An O atom (neighbours Ga at 1.87 Å (which has 4 O), Zn at 2.01 Å (4 O), In at 2.20 Å (5 O); 3.89 Å from the defect) at an O vacancy holding one H (charge -1; as H on metal; the missing O was bonded to 3 In and 1 Ga; nearest metals Ga at 2.0 Å, In at 2.2 Å, In at 2.3 Å, In at 2.7 Å and In at 3.0 Å) in a-InGaZnO$_{4}$ at a low density of 5.53 g/cm³ was studied in LAK on r²SCAN geometries (remark: such values missed their lab check; a learned potential made the glass; metals trap two of the electrons, and in HSE06 such forms are almost never as stable as charge +1), where its oxygen-17 quadrupolar coupling C_Q equals 3.69 MHz and its EFG asymmetry parameter η equals 0.12.